Calculated properties

crystal  space group  system  theory  mean distance to the nearest neighbour [Å]  mean distance from the Zn site to its 4 nearest neighbours [Å]
Ca₂ZnNi₂  Immm  lattice fixed to that of Ca₂MgNi₂  DFT (r2SCAN)  2.669  2.434